Computed values

crystal & symmetry & theory & result \\
\hline
Pd$_9$SrSb$_2$P$_3$ & P$\bar{6}$2m, #189 & r2SCAN & net moment 0.00 μB/atom \\
zinc-blende GaP & - & r2SCAN+D4 & net moment 0.00 μB/atom \\
Al$_2$Ga$_2$InSb$_5$ & R3m, #160 & HSE06 & theoretical least direct gap 0.61 eV \\
BaBeAlI7 & P1 & r2SCAN+rVV10 & volume 41.7 Å³/atom \\
IrSrNaH$_6$ & F$\bar{4}$3m, #216 & r2SCAN & energy of formation -0.65 eV/atom \\
BiNH$_2$Se & Immm, #71 & r2SCAN with independent particles and optB86b-vdW's gap, where absorption reaches 1 per μm & photon energy at which absorption reaches 1 per μm 0.67 eV \\
CdIr$_4$Y & F$\bar{4}$3m, #216 & PBE & density 15.21 g/cm³; cohesive energy 6.08 eV/atom; states at Fermi level 1.11 per eV per atom \\
AlCu$_{42}$Ni$_8$Pa$_{14}$ & P$\bar{6}$, #174 & r2SCAN & lowest plasma frequency of any direction 1.02 eV; highest plasma frequency of any direction 1.17 eV; plasma frequency along a 1.02 eV; plasma frequency along b 1.02 eV; plasma frequency along c 1.17 eV; root-mean-square Fermi velocity 1.04 10⁵ m/s \\
Cr$_2$Se$_2$ICl & Pmm2, #25 & r2SCAN+rVV10 & density-of-states mass of the electrons 2.41 mₑ; electron mass in the lightest direction 0.21 mₑ; electron mass in the heaviest direction 14.97 mₑ; electrons' distance to the next band at their edge 0.27 eV; density-of-states mass of the holes 0.68 mₑ; hole mass in the lightest direction 0.26 mₑ \\
GaBe$_2$CuSe$_4$ & I$\bar{4}$, #82 & r2SCAN & energy of formation -0.74 eV/atom \\
BaB2Se6 & Cmce & r2SCAN & electronic permittivity 5.93 \\
AgRbTe & Pmma, #51 & HSE06+D3 & energy of formation -0.64 eV/atom \\
HgPd$_3$CsO$_2$ & R$\bar{3}$m, #166 & r2SCAN & energy of formation -0.56 eV/atom \\
alpha-BaB$_2$O$_4$ & - & r2SCAN & electronic permittivity 2.62; lowest optical vibration at Γ 35 cm⁻¹; highest vibration at Γ, with the longitudinal shift 1531 cm⁻¹ \\
CuBiBr & R$\bar{3}$m, #166 & r2SCAN+rVV10 & density-of-states mass of the electrons 0.06 mₑ; electron mass in the lightest direction 0.04 mₑ; electron mass in the heaviest direction 0.19 mₑ; electrons' distance to the next band at their edge 2.08 eV; density-of-states mass of the holes 1.60 mₑ; hole mass in the lightest direction 0.28 mₑ \\
Ga$_4$Pt$_2$Li & R$\bar{3}$m, #166 & r2SCAN & volume 15.6 Å³/atom \\
ScZrCd & I4mm & r2SCAN & resistivity at 300 K of a square wire 8 nm wide in r2SCAN 43.5 μΩ cm \\
La$_2$O$_2$Te & P$\bar{3}$m1, #164 & r2SCAN+rVV10 & net moment 0.00 μB/atom \\
CuNaRb$_2$S$_2$ & C2/c, #15 & r2SCAN & theoretical least direct gap 2.62 eV \\
rock-salt ZrN & - & r2SCAN & resistivity at 300 K of a square wire 8 nm wide in r2SCAN 20.8 μΩ cm \\
CuRbSe & I4$_1$/amd, #141 & r2SCAN+rVV10 & theoretical band gap 1.85 eV \\
AlHgS$_2$ & Pbam, #55 & r2SCAN, of the electrons alone, at long wavelengths & birefringence 0.302; refractive index 2.481 \\
Li4H3 & P-3m1 & r2SCAN+rVV10 & density 0.76 g/cm³; energy above competing phases 59 meV/atom; cohesive energy 2.28 eV/atom; states at Fermi level 0.06 per eV per atom \\
AlIn$_2$NaTe$_4$ & I222, #23 & r2SCAN+rVV10 & lowest optical vibration at Γ 26 cm⁻¹; highest vibration at Γ, with the longitudinal shift 321 cm⁻¹; mean frequency of the polar vibrations 31 cm⁻¹ \\